Computed values

formula, space group, theory, result
CTa₂Te₂, "P-3m1, no. 164", r²SCAN+rVV10, tantalum electric field gradient (Vzz) -4.42 ×10²¹ V/m²; asymmetry parameter of the electric field gradient at Ta 0.00; absolute value of the nuclear quadrupole coupling constant of tantalum 339 MHz; frequency of the uppermost Ta NQR line 72.6 MHz; carbon electric field gradient (Vzz) -0.06 ×10²¹ V/m²; asymmetry parameter of the electric field gradient at C 0.00
CaB2C, P42/mbc, r²SCAN, density of states at the Fermi level 0.24 per eV per atom
V₃Mo₇ intermetallic, "C2/m, no. 12", r²SCAN, optical absorption per unit volume of a small spherical particle in water between 400 and 700 nm 9.8 μm²/μm³; optical absorption per unit volume of a small spherical particle in water between 700 and 1350 nm 3.7 μm²/μm³
O₅Se₂Zn, "Pbcn, no. 60", r²SCAN shifted to the HSE06 gap, long-wavelength index of refraction 1.98; ε_inf 3.92; refractive index n (λ = 589 nm) 2.03; optical birefringence (λ → ∞) 0.085; refractive-index anisotropy at 589 nm 0.087; Abbe number Vd 28
C₆Cs₂N₆RuZn, "Fm-3m, no. 225", r²SCAN shifted to the HSE06 gap, long-wavelength index of refraction 1.77; ε_inf 3.15; refractive index n (λ = 589 nm) 1.81; Abbe number Vd 34; threshold energy for direct absorption of 1 per micrometer 6.09 eV; calculated E_onset − Eg 0.29 eV
ZnAl₅ intermetallic, "Cm, no. 8", r²SCAN, average Bader volume per Zn atom 17.0 Å^3; average Bader volume per Al atom 15.6 Å^3
As₂I₂SeTe, "Pm, no. 6", r²SCAN, non-SOC r2SCAN band gap 1.19 eV
H₂I₃Pu, "P-1, no. 2", r²SCAN+rVV10, effective mass mn* for electrons 4° away from the a axis 3.0 m_e; effective mass of electrons at an angle of 23° to [101] 28 m_e
C15H18O5, P21, r²SCAN+rVV10, hull distance 180 meV per atom; crystal binding energy relative to isolated atoms 4.83 eV per atom; mass per unit volume 1.42 g cm⁻³
Ta₄Rh₅ intermetallic, "I4/mmm, no. 139", r²SCAN, ΔHf -0.54 eV per atom
barium copper selenide BaCuSe₂, "P4/nmm, no. 129", r²SCAN+rVV10, bare plasma frequency ωpl 3.47 eV; Fermi velocity vF (rms) 5.98 ×10⁵ m/s; figure of merit ρ0λ 26.6 ×10⁻¹⁶ Ω m²; lowest Drude plasma frequency 1.21 eV; maximum plasma energy ħω_p 4.17 eV; best-axis ρλ 19.2 ×10⁻¹⁶ Ω m²
magnesium vanadium oxide MgV₃O₈, "C2/c, no. 15", r²SCAN+U, B/G ratio 2.32; longitudinal sound velocity vL 7.03 km s⁻¹; transverse sound velocity 3.68 km s⁻¹; mean sound velocity vm 4.12 km s⁻¹; Debye temperature TD 530 K; minimum lattice thermal conductivity κ_min 1.5 W/mK
lithium americium sulfide Li₃AmS₃, "R-3, no. 148", r²SCAN, V/N 20.0 Å^3/atom
La₂Au₃Sn intermetallic, "Pmm2, no. 25", r²SCAN, interband ε2 at 0.5 eV 66; interband ε2 at 0.75 eV 41; interband ε2 at 1 eV 28; interband ε2 at 1.25 eV 23; interband ε2 at 1.5 eV 18; interband ε2 at 2 eV 15
plutonium carbide Pu₂C₃, "I-43d, no. 220", r²SCAN, color coordinate L* 72; color coordinate a* 3; b* value 6; chroma C* 7
lanthanum platinum tin antimonide LaPt₂SnSb, "P4/nmm, no. 129", r²SCAN, optical reflectivity R at 450 nm 41 %; optical reflectivity R at 550 nm 49 %; optical reflectivity R at 633 nm 46 %; optical reflectivity R at 650 nm 46 %
BaRhZn, P-6m2, r²SCAN, ε′(633 nm) 1.7; imaginary part of the dielectric function at 633 nm 16
FMn₆O₁₁, "P1, no. 1", r²SCAN+U shifted to the HSE06 gap, 589 nm refractive index along an indicatrix axis inclined at 35° to a 3.29; refractive index at 589 nm in a direction 40° from the b axis 3.11; n(589 nm) at 22° from c 3.79
Ge₃LaN₅, "P2₁2₁2₁, no. 19", r²SCAN, lanthanum electric field gradient (Vzz) 16.4 ×10²¹ V/m²; asymmetry parameter of the electric field gradient at La 0.99; absolute value of the nuclear quadrupole coupling constant of lanthanum 81.7 MHz; frequency of the uppermost La NQR line 15.7 MHz
Ti₆RhIr intermetallic, "Cmmm, no. 65", r²SCAN, B0 158 GPa
NaCl-type PuTe, -, r²SCAN+rVV10, density of states at the Fermi level 1.08 per eV per atom
ScZrAl intermetallic, "I4mm, no. 107", r²SCAN, optical reflectivity R at 450 nm 46 %; optical reflectivity R at 550 nm 57 %; optical reflectivity R at 633 nm 54 %; optical reflectivity R at 650 nm 55 %
CeSSeY, "R3m, no. 160", r²SCAN, per-atom electron population of the occupied S(3p) states 4.5; centroid of the occupied S 3p PDOS (EF = 0) -5.24 eV
CrRuSb6, C2/m, r²SCAN+rVV10, bare plasma frequency ωpl 1.64 eV; Fermi velocity vF (rms) 2.23 ×10⁵ m/s; figure of merit ρ0λ 46.2 ×10⁻¹⁶ Ω m²; lowest Drude plasma frequency 1.43 eV; maximum plasma energy ħω_p 1.79 eV; best-axis ρλ 40.1 ×10⁻¹⁶ Ω m²